Simulation summary

zirconium germanide Zr2Ge in #139, (100) facet, d_slab = 7.8 Å
functional: DFT (PBEsol)
vacuum work function: 3.63 eV

Li2Cu2TeO6 in C2/m, neutral Cu vacancy, 33-atom cell, from the pure elements
functional: HSE06 hybrid DFT
remark: doubtful: it includes the strain energy of another functional's geometry
formation enthalpy: 4.13 eV

ZrNi6Pt2 in Immm
functional: DFT (PBEsol)
volume: 12.4 Å^3/atom

potassium copper telluride KCuTe in #187, neutral potassium vacancy, supercell size: 24 atoms
functional: HSE06 hybrid DFT
computed width of the largest electronic gap close to EF: 1.605 eV
computed occupied-unoccupied gap: 0.000 eV